{"compound": "NbNiCuZn", "space_group": "P4mm, No. 99", "method": "r²SCAN", "main component Vzz of the EFG tensor at Nb [×10²¹ V/m²]": -2.92, "η of the EFG at Nb": 0.00, "magnitude of the Nb quadrupole coupling constant [MHz]": 22.6, "highest NQR transition frequency for Nb [MHz]": 3.77, "main component Vzz of the EFG tensor at Ni [×10²¹ V/m²]": 0.41, "η of the EFG at Ni": 0.00}
{"compound": "AgCuTiTe₃", "space_group": "C2/m, No. 12", "method": "r²SCAN+rVV10", "main component Vzz of the EFG tensor at Ti [×10²¹ V/m²]": -3.22, "η of the EFG at Ti": 0.12, "magnitude of the Ti quadrupole coupling constant [MHz]": 19.2, "highest NQR transition frequency for Ti [MHz]": 4.11}
{"compound": "LaAs₃", "space_group": "C2/m, No. 12", "method": "r²SCAN", "main component Vzz of the EFG tensor at La [×10²¹ V/m²]": -3.38, "η of the EFG at La": 0.76, "magnitude of the La quadrupole coupling constant [MHz]": 16.9, "highest NQR transition frequency for La [MHz]": 3.39}
{"compound": "Y₂Rh₄Ga₃Al", "space_group": "P4̄m2, No. 115", "method": "r²SCAN", "main component Vzz of the EFG tensor at Y [×10²¹ V/m²]": -0.65, "η of the EFG at Y": 0.65, "main component Vzz of the EFG tensor at Al [×10²¹ V/m²]": -0.32, "η of the EFG at Al": 0.00, "magnitude of the Al quadrupole coupling constant [MHz]": 1.12, "highest NQR transition frequency for Al [MHz]": 0.336}
{"compound": "HfTi₂Pd₄Sb₄", "space_group": "I4̄2m, No. 121", "method": "r²SCAN", "main component Vzz of the EFG tensor at Hf [×10²¹ V/m²]": -4.95, "η of the EFG at Hf": 0.00, "magnitude of the Hf quadrupole coupling constant [MHz]": 403, "highest NQR transition frequency for Hf [MHz]": 86.4, "main component Vzz of the EFG tensor at Ti [×10²¹ V/m²]": 0.27, "η of the EFG at Ti": 0.00}
{"compound": "MgTiPd4Zn2", "space_group": "P4/mmm", "method": "r²SCAN", "main component Vzz of the EFG tensor at Mg [×10²¹ V/m²]": 0.23, "η of the EFG at Mg": 0.00, "magnitude of the Mg quadrupole coupling constant [MHz]": 1.09, "highest NQR transition frequency for Mg [MHz]": 0.327, "main component Vzz of the EFG tensor at Ti [×10²¹ V/m²]": 1.16, "η of the EFG at Ti": 0.00}
{"compound": "TlTbP2Se6", "space_group": "P21", "method": "r²SCAN+rVV10", "main component Vzz of the EFG tensor at Tl [×10²¹ V/m²]": 4.89, "η of the EFG at Tl": 0.20}
{"compound": "GaCrWO₆", "space_group": "P4₂nm, No. 102", "method": "r²SCAN+U", "main component Vzz of the EFG tensor at Ga [×10²¹ V/m²]": -0.97, "η of the EFG at Ga": 0.10, "magnitude of the Ga quadrupole coupling constant [MHz]": 4.02, "highest NQR transition frequency for Ga [MHz]": 2.02, "main component Vzz of the EFG tensor at Cr [×10²¹ V/m²]": -0.67, "η of the EFG at Cr": 0.67}
{"compound": "La₆C₂NS₃", "space_group": "C2/m, No. 12", "method": "r²SCAN", "main component Vzz of the EFG tensor at C [×10²¹ V/m²]": 0.43, "η of the EFG at C": 0.01, "main component Vzz of the EFG tensor at N [×10²¹ V/m²]": 0.33, "η of the EFG at N": 0.13, "magnitude of the N quadrupole coupling constant [MHz]": 0.163, "highest NQR transition frequency for N [MHz]": 0.127}
{"compound": "NaTlFeCl₅", "space_group": "C2/c, No. 15", "method": "r²SCAN+U+rVV10", "main component Vzz of the EFG tensor at Fe [×10²¹ V/m²]": -1.76, "η of the EFG at Fe": 0.85}
{"compound": "Hf5ZrFe4", "space_group": "P4/mmm", "method": "r²SCAN", "main component Vzz of the EFG tensor at Zr [×10²¹ V/m²]": 0.91, "η of the EFG at Zr": 0.00, "magnitude of the Zr quadrupole coupling constant [MHz]": 3.88, "highest NQR transition frequency for Zr [MHz]": 1.16}
{"compound": "Rh2NiGe", "space_group": "Fmmm", "method": "r²SCAN", "main component Vzz of the EFG tensor at Ni [×10²¹ V/m²]": -2.02, "η of the EFG at Ni": 0.63, "magnitude of the Ni quadrupole coupling constant [MHz]": 7.92, "highest NQR transition frequency for Ni [MHz]": 4.22, "main component Vzz of the EFG tensor at Ge [×10²¹ V/m²]": 1.22, "η of the EFG at Ge": 0.41}
{"compound": "Mn₂(PO₄)₃", "space_group": "R3̄, No. 148", "method": "r²SCAN+U", "main component Vzz of the EFG tensor at P [×10²¹ V/m²]": 1.29, "η of the EFG at P": 0.51}
{"compound": "Ce2PuSb2N2", "space_group": "C2/m", "method": "r²SCAN", "main component Vzz of the EFG tensor at Sb [×10²¹ V/m²]": 24.9, "η of the EFG at Sb": 0.07, "magnitude of the Sb quadrupole coupling constant [MHz]": 327, "highest NQR transition frequency for Sb [MHz]": 98.1, "main component Vzz of the EFG tensor at N [×10²¹ V/m²]": -0.46, "η of the EFG at N": 0.65}
{"compound": "ZrTa₂Nb₃", "space_group": "P4/mmm, No. 123", "method": "r²SCAN", "main component Vzz of the EFG tensor at Zr [×10²¹ V/m²]": -5.06, "η of the EFG at Zr": 0.00, "magnitude of the Zr quadrupole coupling constant [MHz]": 21.5, "highest NQR transition frequency for Zr [MHz]": 6.45, "main component Vzz of the EFG tensor at Ta [×10²¹ V/m²]": 5.24, "η of the EFG at Ta": 0.00}
{"compound": "SrIrO₃", "space_group": "C2/c, No. 15", "method": "r²SCAN", "main component Vzz of the EFG tensor at Sr [×10²¹ V/m²]": 5.31, "η of the EFG at Sr": 0.25, "magnitude of the Sr quadrupole coupling constant [MHz]": 39.2, "highest NQR transition frequency for Sr [MHz]": 6.50}